First-principles data

When Cd4AsSe2I [Ama2] is calculated with GGA-PBEsol, the volume is 30.2 Å³/atom. We ran LAK on titanium monoselenide (TiSe) [Pnma] ((001) in-plane biaxial strain of -1.2%) and found that its reflectance at 589 nm is 47.14 %, its refractive index at 589 nm is 2.920, its extinction coefficient at 589 nm is 2.594, its refractive index at 193 nm is 2.253 and its extinction coefficient at 193 nm is 2.023.